r2SCAN+rVV10 predicts that Zn2SeS (P-4m2) has an area fraction of {001} facets in the Wulff shape of 0.2 %.
r²SCAN gives the (0 0 1) surface plane of Y<sub>8</sub>As<sub>4</sub>S<sub>3</sub> (C2/m, #12) a surface formation energy of 0.7 J/m².
r2SCAN+U+rVV10 predicts that NiSn(BO3)2 (R-3) has a crystallographic density D<sub>x</sub> of 5.22 g cm⁻³ and an E<sub>hull</sub> (compound itself excluded from the hull) of -27 meV per atom.
r²SCAN predicts that MoY<sub>6</sub>O<sub>12</sub> (R-3, #148) has a formation energy of -3.6 eV/atom.
r²SCAN predicts that the neutral V<sub>O</sub> defect in Ni<sub>5</sub>La<sub>9</sub>O<sub>19</sub> (Pmma, #51) has a vacancy-induced change in total magnetic moment of 1.86 Bohr magnetons.
r²SCAN gives AlCu<sub>3</sub>Ca<sub>4</sub> (Pmm2, #25) a shear modulus of 17 GPa and a Young modulus of 43 GPa.
r²SCAN predicts that the (1 1 1) surface plane of AlCu<sub>7</sub> (Fm-3m, #225) has a *H<sub>2</sub>O adsorption energy ΔE from r2SCAN of -0.51 eV, a *NH<sub>3</sub> adsorption energy ΔE from r2SCAN of -0.85 eV and a r²SCAN relative adsorption energy ΔΔE_ads(H<sub>2</sub>O − NH<sub>3</sub>) of 0.336 eV.
r²SCAN predicts that Ru<sub>2</sub>NaGeN (Cmcm, #63) has a K<sub>0</sub> of 139 GPa.
r²SCAN gives the neutral V<sub>N</sub> defect in Ta<sub>3</sub>ScN<sub>6</sub> (P2<sub>1</sub>/m, #11) (nitrogen-rich environment) an E<sub>form</sub> of 0.2 eV.
the study of doping limits (r2SCAN, against HSE06's band edges) gives foordite Nb<sub>2</sub>SnO<sub>6</sub> an E<sub>C</sub> − E<sub>F</sub> at the n-type doping limit of 0.35 eV.
r2SCAN+rVV10 gives the (0 0 1) surface plane of Ta<sub>5</sub>Te<sub>2</sub> (I4/mmm, #139) an electron work function of 3.8 eV.
r²SCAN predicts that Fe<sub>4</sub>Mn<sub>4</sub>MgSr<sub>7</sub>O<sub>24</sub> (R3m, #160) has a largest local moment of 3.18 Bohr magnetons, a magnetic polarization J of 0.58 T, an abs(P(E<sub>F</sub>)) of 100 % and an energy by which FM order is favored over the best competing order of -25 meV per magnetic atom.
r²SCAN predicts that Rh<sub>3</sub>Ca (C2/m, #12) has a net magnetic moment μ of 0.0 μB/atom.
r²SCAN predicts that Heusler Ni<sub>2</sub>LiGe has a crystallographic density D<sub>x</sub> of 7.38 g cm⁻³, an E<sub>hull</sub> (compound itself excluded from the hull) of 7 meV per atom, an atomisation energy per atom of 4.00 eV/atom and a DOS at E<sub>F</sub> of 0.63 per eV per atom.
GGA-PBEsol gives V (Im-3m, #229) a K<sub>0</sub> of 197 GPa. In experiments on V (Im-3m), the bulk modulus is 162 GPa.
r2SCAN+rVV10 gives Sn<sub>2</sub>Ag<sub>3</sub>La (P6/mmm, #191) a K<sub>0</sub> of 78 GPa.
RPBE gives the (1 1 3) surface plane of Pt<sub>2</sub>Cr (P4/mmm, #123) (slab: large) an O adsorption energy (RPBE) of -0.40 eV, an OH adsorption energy (RPBE) of -0.63 eV and a ΔE_O* − ΔE_OH* from RPBE of 0.23 eV.
r²SCAN gives the (0 0 1) surface plane of CoMn (P4/mmm, #123) a surface formation energy of 2.6 J/m².
GGA-PBEsol gives InPdSr (Pnma, #62) a ⟨γ⟩_Wulff of 0.771 J/m², an area fraction of the dominant facet family in the Wulff shape of 38 %, a flatness of the equilibrium crystal shape of 1.13, a Wulff shape elongation of 1.06, an ECS sphericity of 0.94 and a nanoparticle formation energy (size 5 nm) of -0.511 eV/atom.
r2SCAN+rVV10 gives CrZn<sub>7</sub>Cd<sub>16</sub>Mg<sub>8</sub>Se<sub>32</sub> (C2, #5) (remark: the magnetic order is undecided) a largest local moment of 3.42 Bohr magnetons, a magnetic polarization J of 0.03 T and an energy by which FM order is favored over the best competing order of 0.0 meV per magnetic atom.
r²SCAN gives MgPdTe (Pnma) a net magnetic moment μ of 0.0 μB/atom.
r²SCAN gives In<sub>2</sub>HgGeN<sub>4</sub> (I-42m, #121) a shear modulus of 61 GPa and a Young modulus of 160 GPa.
r²SCAN gives AlCsSiO<sub>4</sub> (Pnma, #62) a formation energy of -3.0 eV/atom.
r²SCAN predicts that BaHfF6 (Cmme) has a crystallographic density D<sub>x</sub> of 6.01 g cm⁻³, an E<sub>hull</sub> (compound itself excluded from the hull) of 9 meV per atom and an atomisation energy per atom of 5.89 eV/atom.